Simulation summary

Si2GeN4 [P1] / hybrid DFT (HSE06) / calculated widest gap in the density of states around E_F: 5.331 eV / calculated gap between the highest occupied and lowest unoccupied levels: 5.331 eV